DFT results

Formula	Symmetry	Method	Remark	Formation energy [eV per atom]
MnNiSn4	P4/mmm	WC	not the ground state; doubtful: it includes the strain energy of another functional's geometry	0.04